DFT (PBEsol) predicts that the band of the O-H stretch of OH bonded to Si and Y (one mode per cell) at the reacting site before the step Y-O-H* + HfCl4 → Y-O-HfCl3* + HCl (earlier: YCp3 binds at O-H and loses Cp as CpH, then H2O replaces the grafted group's Cp with OH, releasing CpH (twice)) on alpha-cristobalite SiO2 (101) surface carrying 4.9 × 10¹⁴ single silanols/cm² (cell area 1.6 nm²) (remark: such values missed their lab check in r2SCAN+rVV10; one OH had gained or lost an atom beforehand, which the equation doesn't show) has a harmonic frequency ω of 3727 cm-1.
RPBE at r2SCAN's lattice predicts that the silicon-silicon pair (Si_Hf–Si_Hf) in HfZrO4 (hafnium zirconium oxide) (space group Pc) (polar orthorhombic phase, Hf and Zr in alternate (001) planes, charge 0, C1 symmetry, local vibrational mode: the highest of 3 found about its light atoms, mostly of atoms other than the defect's Si and Si) (remark: its lab check passed, but had no case like this; may lie within the host's longitudinal optical band) has a harmonic vibrational frequency (96-site supercell, single k-point) of 821 cm-1.